| crystal | case | functional | remark | thermochemical onset at 0 K [eV] |
|---|---|---|---|---|
| gas-phase electron-impact dissociative ionization e + TiHF3 → TiF3⁺ + H + 2e | - | B2GP-PLYP-D3(BJ)//ωB97X-D3(BJ) | not checked against measurements | 11.66 |
| gas-phase DEA reaction IrO2I + e⁻ → IrO2⁻ + I | - | CCSD(T)//ωB97X-D3(BJ) | not checked against measurements; some of this molecule's thresholds have a large triples correction | -1.04 |
| gas-phase dissociative ionization e⁻ + SnMe(vinyl) → SnMe + C2H3⁺ + 2 e⁻ | - | B2GP-PLYP-D3(BJ)//ωB97X-D3(BJ) | not checked against measurements | 11.39 |
| gas-phase dissociative electron attachment e⁻ + SnMe4 → SnMe3⁻ + CH3 | - | PBE0-D3(BJ)//ωB97X-D3(BJ) | not checked against measurements | 1.42 |
| gas-phase dissociative ionization e⁻ + MoCl(NCMe) → MoCl⁺ + MeCN + 2 e⁻ | NCMe: acetonitrile | r2SCAN-D4//ωB97X-D3(BJ) | not checked against measurements; a ground state's spin is unsure | 9.84 |
| the gas-phase dissociative electron attachment e⁻ + WO2Me2 → W(O)Me2 + O⁻ | - | CCSD(T)//ωB97X-D3(BJ) | not checked against measurements; some of this molecule's thresholds have a large triples correction; a ground state's spin is unsure | 6.36 |
| dissociative electron attachment to gas-phase W(O)H yielding H⁻ and WO | - | PBE0-D3(BJ)//ωB97X-D3(BJ) | not checked against measurements; a ground state's spin is unsure | 2.28 |
| the gas-phase dissociative ionization e⁻ + RhFCl → RhF + Cl⁺ + 2 e⁻ | - | PBE0-D3(BJ)//ωB97X-D3(BJ) | not checked against measurements | 16.59 |